Computed values

Compound & Space group & System & Method & Remark & Result \\
\hline
HZO & Pc & substitutional W on the Hf site paired with substitutional Sr on the Hf site, polar orthorhombic structure, Hf and Zr in alternate (001) atomic planes, charge -2, spin quantum number 1, close to C1 point symmetry & HSE & - & net spin on all the Hf atoms 0.02 electrons; net spin on all the O atoms 0.41 electrons; net spin on all the Sr atoms 0.00 electrons; net spin on all the W atoms 1.51 electrons; net spin on all the Zr atoms 0.06 electrons \\
monoclinic HfO2 & P21/c & Mg on Hf's site next to S on O's site, charge +1, spin 1/2, on the O site with 3 Hf at a mean 2.08 Å, about C1 symmetry & r²SCAN on HSE06 geometries & this charge is never the stable one & net spin on all the Hf atoms 0.03 electrons; net spin on all the Mg atoms 0.00 electrons; net spin on all the O atoms 0.40 electrons; net spin on all the S atoms 0.58 electrons \\